DFT results

formula & space group & case & functional & E(ε) − E(0) [meV/atom] & average in-plane stress (σ$_{xx}$ + σ$_{yy}$)/2 (tensile > 0) [GPa] \\
\hline
Ta$_{4}$Nb$_{4}$SiCN$_{4}$ & No. 21 & -1.5% biaxial strain parallel to (001) & PET-MAD-S 1.6 (machine-learned potential) & 7.081 & -6.081 \\
CuBr-IV & - & +2.25% biaxial strain in (001), no Poisson relaxation & r2SCAN+D3(BJ) & 3.566 & 1.325 \\